DFT results

formula, symmetry, theory, share of the lattice thermal conductivity that is tunnelling between modes at 300 K by the Boltzmann equation in HSE06 [%], "mean width of the phonons, as a share of their frequency, at 300 K by the Boltzmann equation in HSE06 [%]"
Sm2Te3, Pnma, Boltzmann equation in the hybrid HSE06, 11.58, 1.26